4-atom niobium nucleus on the clean TaC(100) surface, energetically preferred flat adsorption geometry
functional: r²SCAN+rVV10
shortest Nb-Nb distance within the cluster: 2.60 Å
shortest distance to a surface C atom: 2.05 Å
net Bader charge on the cluster: 1.24 e
net Hirshfeld spin moment on the cluster: 1.8 μB
adhesion energy against the free cluster frozen in this shape (positive if bound): 13.69 eV

Nb_4 cluster on monolayer MoSe2, most stable isomer not lying flat on the surface
functional: r²SCAN+rVV10
shortest Nb-Nb distance within the cluster: 2.42 Å
shortest distance to a surface Se atom: 2.44 Å
net Bader charge on the cluster: 1.92 e
net Hirshfeld spin moment on the cluster: 0.3 μB
adhesion energy against the free cluster frozen in this shape (positive if bound): 4.55 eV

a 4-atom Nb cluster on Pt(111), lowest flat-lying form
functional: r²SCAN+rVV10
remark: the program warned about an electronic state
shortest Nb-Nb distance within the cluster: 2.64 Å
shortest distance to a surface Pt atom: 2.45 Å
net Bader charge on the cluster: 3.24 e
net Hirshfeld spin moment on the cluster: 0.2 μB
adhesion energy against the free cluster frozen in this shape (positive if bound): 17.15 eV

4-atom niobium nucleus on the clean TiC(100) surface, energetically preferred flat adsorption geometry
functional: r²SCAN+rVV10
shortest Nb-Nb distance within the cluster: 2.54 Å
shortest distance to a surface C atom: 2.01 Å
net Bader charge on the cluster: 1.29 e
net Hirshfeld spin moment on the cluster: 0.0 μB
adhesion energy against the free cluster frozen in this shape (positive if bound): 12.10 eV